When orthorhombic NbW4Mo2 (Fmm2) is calculated with r2SCAN+SOC, the average DOS within approximately ±0.2 eV of the Fermi level is 0.402 states/eV per atom.
When the (100) face of orthorhombic La3Cu (Pnma) (3.5 Å thin film) is calculated with r2SCAN+SOC, the average DOS within approximately ±0.2 eV of the Fermi level is 1.873 states/eV per atom.